Compound & Space group & System & Method & ZPL for capture of a valence-band hole (initial charge state -2) [eV] & Relaxation energy for hole capture in charge state -2 [eV] & Mean phonon energy E$_{ph}$ for capture of a hole by the -2 charge state [meV] & Lower bound on the electron–phonon coupling strength (Huang–Rhys S) for hole capture at defect charge -2 & Classical barrier ΔE$_b$ for non-radiative hole capture in the -2 charge state [eV] & Peak photon energy emitted if hole capture by the -2 charge state is radiative [eV] \\
\hline
PbZrO3 & Pbam & Fe on Zr's site & hybrid DFT (HSE06) & 2.48 & 1.02 & 65 & 15.7 & 0.52 & 1.46 \\